Computed values

NaBi3Te2 [P-3m1]; r²SCAN; magnetic moment 0.0 μB/atom
CsSrBrCl2 [I4/mcm]; r2SCAN+rVV10; magnetic moment 0.0 μB/atom
NiPtIn₂Sn₂ [P4̄m2, no. 115]; r²SCAN; magnetic moment 0.0 μB/atom
GaSiAsP₂ [Pnma, no. 62]; r²SCAN; magnetic moment 0.0 μB/atom
CaPbSb2Br4 [P3m1]; r2SCAN+rVV10; magnetic moment 0.0 μB/atom
BaThTe4 [C2/m]; r2SCAN+rVV10; magnetic moment 0.0 μB/atom
Ta₃Si₂N₆ [P3̄m1, no. 164]; r2SCAN+rVV10; magnetic moment 0.0 μB/atom
NaNO₃ [Cc, no. 9]; r²SCAN; magnetic moment 0.0 μB/atom
Li₄UO₅ [I4/m, no. 87]; HSE; magnetic moment 0.0 μB/atom
B2 ScAg; r2SCAN+rVV10; magnetic moment 0.0 μB/atom
LaRuSi₂P [I4mm, no. 107]; r²SCAN; magnetic moment 0.0 μB/atom
TaCoP [Pnma]; r²SCAN; magnetic moment 0.2 μB/atom
AgSnBSe₄ [I4̄, no. 82]; r2SCAN+rVV10; magnetic moment 0.0 μB/atom
ScZr₃N₄ [Pm3̄m, no. 221]; r²SCAN; magnetic moment 0.0 μB/atom
Ba₃GaS₄Cl [I4/mcm, no. 140]; r2SCAN+rVV10; magnetic moment 0.0 μB/atom
LaCoGeH [P4/nmm]; r²SCAN; magnetic moment 0.0 μB/atom
YCu₂Si₂ [I4/mmm, no. 139]; r2SCAN+rVV10; magnetic moment 0.0 μB/atom
ZnPt(CN)₄ [P4̄2m, no. 111]; r²SCAN; magnetic moment 0.0 μB/atom
ScPd3Au [Cmmm]; GGA-PBEsol; magnetic moment 0.0 μB/atom
ordered KSn₀.₅Ge₀.₅Br₃ [R3, no. 146]; r2SCAN+rVV10; magnetic moment 0.0 μB/atom
LiF [I4₁md, no. 109]; r2SCAN+rVV10; magnetic moment 0.0 μB/atom
TlCrSe2 [R-3m]; r2SCAN+rVV10; magnetic moment 0.8 μB/atom
Nb₃ReCo₂ [Fmm2, no. 42]; r²SCAN; magnetic moment 0.0 μB/atom
SnIr₂Se₃ [P2₁, no. 4]; r²SCAN; magnetic moment 0.0 μB/atom